- SOF2 (P21/c): r²SCAN+rVV10 avg. Bader charge (S) 2.69 e, avg. Bader charge (O) -1.32 e, avg. Bader charge (F) -0.69 e